Compound, Space group, System, Functional, Result
iron silicide Fe5Si3, P63/mcm, "Fe-site Pd (Pd_Fe) (15-fold site), 1-in-20 replacement", r2SCAN+rVV10, DOS within ~0.4 eV of E_F 0.614 states/eV per atom; spin polarization around the Fermi energy -55.83 %; total spin moment per cell 35.15 Bohr magnetons; largest local spin magnetic moment μ_spin 2.343 Bohr magnetons
Ta4AlC3 MAX phase, -, "Al-site Ag (Ag_Al), doped with 25% silver", GGA-PBEsol, DOS within ~0.4 eV of E_F 0.314 states/eV per atom
Y2SiS, I41/amd, "neutral S-site vacancy (V_S), supercell of 32 atoms", r2SCAN+SOC, DOS within ~0.4 eV of E_F 0.270 states/eV per atom
beta-MoGe2, I4/mmm, "Mo-site vanadium, 1-in-9 replacement", r²SCAN, DOS within ~0.4 eV of E_F 0.260 states/eV per atom
barium palladium silicide BaPd6Si4, P-6m2, -, OFR2, DOS within ~0.4 eV of E_F 0.410 states/eV per atom
Mn-Co-Sn compound MnCo2Sn, Fm-3m, "Mn-site Ag (Ag_Mn), doped with 25% silver", r2SCAN-L, DOS within ~0.4 eV of E_F 0.598 states/eV per atom; spin polarization around the Fermi energy -2.55 %; total spin moment per cell 16.92 Bohr magnetons; largest local spin magnetic moment μ_spin 3.292 Bohr magnetons
La-Ag-Zn-Al compound La4AgZn2Al, R-3m, -, r²SCAN, DOS within ~0.4 eV of E_F 0.893 states/eV per atom
Pd3Ni3Ag2AuIn6, R3, -, r2SCAN-L, DOS within ~0.4 eV of E_F 0.490 states/eV per atom
tin germanide Sn5Ge7, P-4m2, "Ge-site B (B_Ge) (site 4 of 4), 1-in-14 replacement", HSE, DOS within ~0.4 eV of E_F 0.114 states/eV per atom
Sc-Au compound ScAu, Pm-3m, -, GGA-PBEsol, DOS within ~0.4 eV of E_F 0.830 states/eV per atom
barium gold zinc phosphide Ba3Au2Zn2P4, P-3m1, "Zn-site Ag (Ag_Zn), 1-in-8 replacement", HSE, DOS within ~0.4 eV of E_F 0.055 states/eV per atom
Mn-Fe-Co compound MnFe9Co2, P4/mmm, -, r2SCAN-L, DOS within ~0.4 eV of E_F 0.685 states/eV per atom; spin polarization around the Fermi energy 19.68 %; largest local spin magnetic moment μ_spin 2.611 Bohr magnetons
Ti3Ni2Si3, Cmcm, -, vdW-DF2, DOS within ~0.4 eV of E_F 0.674 states/eV per atom
Ra2CuPoO6, Fm-3m, "Po-site Br (Br_Po), 1-in-4 replacement", BEEF-vdW, DOS within ~0.4 eV of E_F 0.420 states/eV per atom
Mo-Co compound Mo4Co3, P6/mmm, -, HSE, DOS within ~0.4 eV of E_F 0.638 states/eV per atom; Voigt–Reuss–Hill shear modulus 82.32 GPa; E_VRH 225.9 GPa; elastic tensor component C11 392.2 GPa; elastic tensor component C12 335.9 GPa; elastic tensor component C13 143.7 GPa
ScGeO, P4/nmm, "O-site Se (Se_O), 1-in-8 replacement", GGA-PBEsol, DOS within ~0.4 eV of E_F 0.229 states/eV per atom
hafnium zirconium tantalum selenide HfZr2TaSe8, C2/m, -, r²SCAN, DOS within ~0.4 eV of E_F 0.290 states/eV per atom
NbW3S3Se5, Pm, -, optB88-vdW, DOS within ~0.4 eV of E_F 0.263 states/eV per atom
W2Rh3Co3, P-6m2, "neutral Rh vacancy, 24-atom cell", GGA-PBEsol, DOS within ~0.4 eV of E_F 0.805 states/eV per atom; spin polarization around the Fermi energy -5.16 %; total spin moment per cell 3.121 Bohr magnetons; largest local spin magnetic moment μ_spin 0.643 Bohr magnetons
HfSnS2Te2, P-3m1, -, HSEsol, DOS within ~0.4 eV of E_F 0.155 states/eV per atom
Co-Ni-Cu-Al compound Co2NiCuAl4, P4mm, -, r²SCAN, DOS within ~0.4 eV of E_F 0.338 states/eV per atom; spin polarization around the Fermi energy 19.64 %; largest local spin magnetic moment μ_spin 0.566 Bohr magnetons
Mg2HfIn, P4/mmm, "Ge substituting for In, 1 in 8", HSE, DOS within ~0.4 eV of E_F 0.349 states/eV per atom
Hf-Ru-Al compound Hf2RuAl3, R-3m, "neutral C at an interstitial site (C_i), supercell of 24 atoms", LDA, DOS within ~0.4 eV of E_F 0.680 states/eV per atom
Hf6NiGa2, P-62m, "Zr substituting for Hf (14-fold site), 5.56% Zr", GGA-PBEsol, DOS within ~0.4 eV of E_F 0.962 states/eV per atom